DFT results

interstitial O near the interface of amorphous Al2O3 on amorphous In3GaZn2O8, 3.4 Å into the amorphous In3GaZn2O8 from interface 2, bonded to 1 In + 1 O + 1 Zn at charge 0, bonded to 1 In + 2 Zn at charge -2 by TASK (remark: one site in one model; a metastable level in HSE06; the glass itself may hold the carrier; the defect moves or rebonds away from this site; not converged with the cell's size; its depth differs with its charge; the same calculation in HSE06 missed its lab check) → (-1/-2) charge transition level above the VBM of amorphous In3GaZn2O8 0.00 eV
bare Ru(0001), band of the antisymmetric C-H stretch of CH3 bonded to In (4 modes per cell) at the reacting site after the step InMe3 → InMe2* + Me*, 1.0 nm² cell by rev-vdW-DF2 (remark: the product may have lower forms) → d_avg of the bonds involved in the stretching mode 1.100 Å
the aqueous cleavage of the Si-O bond of Si(OSiH3)(CH3)2-OSiH3 (a cluster model of a low-k organosilicate) by HF2⁻ with NH4⁺, 3 further explicit waters, etchant at 1 mol/L, its parts already together, associative path by B3LYP-D4/C-PCM (remark: this method missed its lab check) → G(top) − G(bottom) at 25 °C for the two points that set the ωB97M-V barrier 84.3 kJ/mol
H interstitial in amorphous In-Sn-Zn-O (In:Sn:Zn = 3:1:2), 145-atom model no. 3, EF = E_CBM, chemical potential from ½H2 by HISS (remark: a learned potential made the glass; not checked against measurements) → site-minimum formation energy, charge +1 -1.03 eV, minimum formation energy across sites in the -1 charge state, excluding non-hydride configurations at -1 0.77 eV, energy of formation at the most favourable site as a hydroxyl group with two neighbouring trapped electrons (charge -1) -0.15 eV